Simulation summary

cluster of 3 magnesium atoms on the molybdenum (110) surface with half a monolayer of oxygen ordered (2×1) in threefold hollow sites, lowest form found, including any reaction with the surface by r2SCAN+rVV10 (remark: it reacts with the surface, and a lower structure may well be missing) => shortest Mg-Mg distance within the cluster 2.80 Å, shortest distance to a surface O atom 1.92 Å, net Bader charge on the cluster 5.12 e, net Hirshfeld spin moment on the cluster 0.0 μB, adhesion energy against the free cluster frozen in this shape (positive if bound) 7.27 eV
2-atom Mg cluster on the bare m-HfO2(-111) surface, lowest flat-lying form by r2SCAN+rVV10 => shortest Mg-Mg distance within the cluster 2.97 Å, shortest distance to a surface O atom 1.98 Å, net Bader charge on the cluster 1.30 e, net Hirshfeld spin moment on the cluster 0.1 μB, adhesion energy against the free cluster frozen in this shape (positive if bound) 2.12 eV